Calculated properties

- monoclinic HfO₂, B in an interstitial position (Bᵢ), spin-polarized, total moment 1 μB at charge state 0 and 0 μB at charge state -1: HSE06 (remark: one charge is never the lowest (negative U)) mass-weighted displacement ΔQ between charge states 0 and -1 6.13 amu^½ Å, maximum atomic displacement between charge states 0 and -1 0.75 Å
- Si2N2O (Cmc21), Zn on Si's site, net spin 1 μB at charge -1 and 0 μB at charge -2: HISS mass-weighted displacement ΔQ between charge states -1 and -2 1.54 amu^½ Å, maximum atomic displacement between charge states -1 and -2 0.13 Å